formula	space group	measured	functional	result
lead hafnium oxide PbHfO3	#161	PbHfO3 (orthorhombic perovskite, Pbam): bulk modulus 142 GPa	r2SCAN meta-GGA	incompressibility 96 GPa
InGe2As3Te	#8	-	r2SCAN+rVV10	volume 26.5 Å^3/atom